DFT results

CSi2O6 [C222] by PBE (remark: doubtful) => hole eff. mass (directional harmonic avg.) 2.479 m_0
AgP2 [P21/c], (001) in-plane biaxial strain of -2% by PBEsol+D3 => hole eff. mass (directional harmonic avg.) 0.309 m_0
SnGeSi2O8 [P1], +1.5% uniaxial strain along [001], other dimensions held by r2SCAN (remark: doubtful) => hole eff. mass (directional harmonic avg.) 6.290 m_0
ordered Sn1.5Ge1.5N4 [R3], (0001) in-plane biaxial strain of -0.8% by PBE (remark: doubtful) => hole eff. mass (directional harmonic avg.) 1.655 m_0
ordered Ge0.5Sn0.5Si2N4 [P1], under uniaxial strain of +2.4% in the [100] direction by GFN1-xTB (tight binding) (remark: doubtful) => hole eff. mass (directional harmonic avg.) 2.964 m_0
ordered Mg0.5Cd0.25Zn0.25S [I-42m] by PBEsol => hole eff. mass (directional harmonic avg.) 0.484 m_0
HfZrO4 [Pc], at 8 GPa by rVV10 (remark: doubtful) => hole eff. mass (directional harmonic avg.) 1.659 m_0
Sr3Hf2SnO9 [P-3m1], (0001) in-plane biaxial strain of +1.6% by WC => hole eff. mass (directional harmonic avg.) 1.206 m_0
Cd3Mg3S5Se [P3m1] by PBEsol => hole eff. mass (directional harmonic avg.) 0.487 m_0
B6P5N [Cm], [100], [010] shear strain component = +4.5% by GFN1-xTB (tight binding) => hole eff. mass (directional harmonic avg.) 0.312 m_0, strain energy per atom 10.92 meV/atom, shearing stress 7.202 GPa
CaSnSe2 [R-3m] by revTPSS => hole eff. mass (directional harmonic avg.) 0.288 m_0
ordered Ge0.5Si0.5C [P63mc], at the lattice parameters of TiSiC2 by GLLB-SC => hole eff. mass (directional harmonic avg.) 0.569 m_0
ordered MoSe1.25S0.75 [Cm], under uniaxial strain of -0.5% in the [010] direction by rev-vdW-DF2 => hole eff. mass (directional harmonic avg.) 0.936 m_0, strain energy per atom 0.307 meV/atom, applied uniaxial stress (σ > 0 for tension) -0.902 GPa
Sr3Hf2O7 [I4/mmm], at the lattice parameters of Sr3Ti2O7 by PBEsol (remark: doubtful) => hole eff. mass (directional harmonic avg.) 1.282 m_0
Pb2TiSnO6 [Amm2], +4.5% shear strain between [001] and [010] by PBE (remark: doubtful) => hole eff. mass (directional harmonic avg.) 0.735 m_0
ordered W0.25Mo0.75S2 [P63/mmc] by PBE+D3(BJ) => hole eff. mass (directional harmonic avg.) 0.700 m_0, configurational energy (Pmm2 ordering taken as zero) -0.557 meV/atom
Au3TaS2Te2 [Cmm2], -2.4% (010) biaxial strain, out-of-plane dimension fixed by PBE => hole eff. mass (directional harmonic avg.) 0.319 m_0
KLiSnN2 [P-4m2] by r2SCAN => hole eff. mass (directional harmonic avg.) 1.777 m_0
hexagonal diamond Si [P63/mmc] by LDA (remark: doubtful: the gap is so narrow that the bands may be inverted) => hole eff. mass (directional harmonic avg.) 0.266 m_0 [lab value: Si (Fd-3m): hole mass 0.56 m_e (averaged value)]
Na2SeO [P-6m2] by PBE => hole eff. mass (directional harmonic avg.) 0.656 m_0
ordered In0.5Ga0.5S [P63mc], (0001) in-plane biaxial strain of +1.5% by PBE+D3(BJ) => hole eff. mass (directional harmonic avg.) 0.266 m_0, strain energy per atom 3.219 meV/atom, direction-averaged in-plane stress σ_ip (positive for tension) 1.504 GPa
Cu3BrI2 [Cc] by PBE => hole eff. mass (directional harmonic avg.) 0.457 m_0, configurational energy (Imm2 ordering taken as zero) -0.137 meV/atom
CsRbPdIBr5 [Imm2] by LDA (remark: doubtful: the gap is so narrow that the bands may be inverted) => hole eff. mass (directional harmonic avg.) 0.922 m_0
K6ZnTe4 [P63mc], -2% biaxial strain in the (0001) plane by PBE => hole eff. mass (directional harmonic avg.) 0.879 m_0, strain energy per atom 3.133 meV/atom, direction-averaged in-plane stress σ_ip (positive for tension) -0.615 GPa
RbLuS2 [R-3m], at the lattice parameters of CsLuS2 by LDA => hole eff. mass (directional harmonic avg.) 0.488 m_0
ordered Zr0.5Ti0.5O2 [P-4m2], P = 10 GPa by PBEsol (remark: doubtful) => hole eff. mass (directional harmonic avg.) 1.359 m_0
NaNbO3 [Amm2], uniaxial ε_[010] = -3%, ε_⊥ = 0 by PBE (remark: doubtful) => hole eff. mass (directional harmonic avg.) 1.583 m_0
ZnSnO3 [R32] by PBE => hole eff. mass (directional harmonic avg.) 1.753 m_0, VRH shear modulus G 50.45 GPa, modulus of elasticity (Hill average) 136.2 GPa, elastic constant C11 246.8 GPa, elastic constant C13 93.99 GPa
Ta2O5 [Cmmm], (001) in-plane biaxial strain of +1.6% by SCAN => hole eff. mass (directional harmonic avg.) 2.156 m_0
WMo3O12 [Pm], +1.5% uniaxial strain along [100], other dimensions held by vdW-DF-cx => hole eff. mass (directional harmonic avg.) 1.785 m_0
ordered MoS0.25SeTe0.75 [Pm] by r2SCAN => hole eff. mass (directional harmonic avg.) 1.088 m_0
Pb2ScTaO6 [P4/mmm], P = 4 GPa by r2SCAN (remark: doubtful) => hole eff. mass (directional harmonic avg.) 0.504 m_0